tetragonal Al2AuTi3 (space group P4/mmm, #123)
functional: DFT (r2SCAN)
field gradient Vzz (Au): -20.6 ×10²¹ V/m²
field gradient's asymmetry (Au): 0.00
quadrupole coupling size (Au): 273 MHz
highest NQR line (Au): 137 MHz

hexagonal ZnPtNb (space group P63/mmc, #194)
functional: DFT (r2SCAN)
field gradient Vzz (Pt): 13.5 ×10²¹ V/m²
field gradient's asymmetry (Pt): 0.00

orthorhombic IrRh2O6 (space group Pnnm, #58)
functional: DFT (r2SCAN)
field gradient Vzz (Ir): -26.9 ×10²¹ V/m²
field gradient's asymmetry (Ir): 0.88
quadrupole coupling size (Ir): 531 MHz
highest NQR line (Ir): 298 MHz

monoclinic GaIrNi3 (space group P21/c, #14)
functional: DFT (r2SCAN)
field gradient Vzz (Ir): 7.03 ×10²¹ V/m²
field gradient's asymmetry (Ir): 0.71
quadrupole coupling size (Ir): 139 MHz
highest NQR line (Ir): 74.9 MHz

monoclinic Ga3InPt (space group P21/m, #11)
functional: DFT (r2SCAN)
field gradient Vzz (Pt): -12.7 ×10²¹ V/m²
field gradient's asymmetry (Pt): 0.50

Tl2AgAuTe2 (space group P-6m2)
functional: r²SCAN+rVV10
field gradient Vzz (Au): 31.9 ×10²¹ V/m²
field gradient's asymmetry (Au): 0.00

monoclinic Zn4Pt2La3 (space group C2/m, #12)
functional: DFT (r2SCAN)
field gradient Vzz (Pt): 33.1 ×10²¹ V/m²
field gradient's asymmetry (Pt): 0.35

CaMgPtSn (space group Cmc21)
functional: DFT (r2SCAN)
field gradient Vzz (Pt): 26.8 ×10²¹ V/m²
field gradient's asymmetry (Pt): 0.04

La8RhIrPt2 (space group P2/m)
functional: DFT (r2SCAN)
field gradient Vzz (Ir): 25.9 ×10²¹ V/m²
field gradient's asymmetry (Ir): 0.71
quadrupole coupling size (Ir): 511 MHz
highest NQR line (Ir): 276 MHz

trigonal HgMg2K3F9 (space group P-3m1, #164)
functional: DFT (r2SCAN)
field gradient Vzz (Hg): -6.92 ×10²¹ V/m²
field gradient's asymmetry (Hg): 0.00

monoclinic NpNa3Sb2Te6 (space group C2/m, #12)
functional: r²SCAN+rVV10
field gradient Vzz (Sb): -1.84 ×10²¹ V/m²
field gradient's asymmetry (Sb): 0.15
quadrupole coupling size (Sb): 24.1 MHz
highest NQR line (Sb): 7.21 MHz

hexagonal PtLaGe (space group P-6m2, #187)
functional: DFT (r2SCAN)
field gradient Vzz (Pt): 41.7 ×10²¹ V/m²
field gradient's asymmetry (Pt): 0.00

tetragonal AuPd3Ba2Sb4 (space group P-4m2, #115)
functional: r²SCAN+rVV10
field gradient Vzz (Au): -2.49 ×10²¹ V/m²
field gradient's asymmetry (Au): 0.00

orthorhombic Ga5Pt2Ca (space group Immm, #71)
functional: DFT (r2SCAN)
field gradient Vzz (Pt): 8.67 ×10²¹ V/m²
field gradient's asymmetry (Pt): 0.35

cubic Os4PrAs12 (space group Im-3, #204)
functional: DFT (r2SCAN)
field gradient Vzz (Os): 14.9 ×10²¹ V/m²
field gradient's asymmetry (Os): 0.00
quadrupole coupling size (Os): 310 MHz
highest NQR line (Os): 155 MHz

Sr4IrIn (space group C2/c)
functional: DFT (r2SCAN)
field gradient Vzz (Ir): -29.8 ×10²¹ V/m²
field gradient's asymmetry (Ir): 0.16
quadrupole coupling size (Ir): 588 MHz
highest NQR line (Ir): 295 MHz